{"compound": "a-Al₂O₃ with Mo(110) top and bottom electrodes", "system": "Al atom (bonded to 4 O at 1.75 to 1.82 Å; 3.1 Å into the amorphous Al2O3 from the electrode's outer plane) in a stack", "method": "PBEsol ΔSCF on r2SCAN geometries", "remark": "atoms' shifts narrowly missed their lab check; one small model of the interface; the stack has a lower, rebuilt form; the oxide's binding energies are probably too high", "Al 2p BE (vs. EF, calibrated to one measured line) [eV]": 75.29}
{"compound": "non-crystalline Al₂O₃ layer over a non-crystalline In₃GaZn₂O₈ underlayer", "system": "added Al atom (bonded to 6 O at 1.84 to 2.23 Å; 6.5 Å into the amorphous In3GaZn2O8 from the interface) at Al on In's site with added H (charge +1; 6.9 Å into the amorphous In3GaZn2O8 from the interface) in a stack", "method": "r2SCAN ΔSCF on HSE06 geometries", "remark": "atoms' shifts narrowly missed their lab check; one small model of the interface; includes this model's interface dipole", "Al 2p photoelectron binding energy Eb (from the a-In₃GaZn₂O₈ valence-band top, scale anchored to one experimental line) [eV]": 72.86}
{"compound": "amorphous HfO2 between Ti3AlC(001) electrodes", "system": "Al atom (bonded to 8 Ti at 2.69 to 3.12 Å, 1 Hf at 2.79 Å and 1 La at 3.18 Å; bonded to the added La; in the electrode's outer plane) at La on Hf's site (2.7 Å into the amorphous HfO2 from the electrode's outer plane) in a stack", "method": "PBEsol ΔSCF on r2SCAN geometries", "remark": "atoms' shifts narrowly missed their lab check; one small model of the interface; the stack's own moments are left out", "Al 2p BE (vs. EF, calibrated to one measured line) [eV]": 71.94}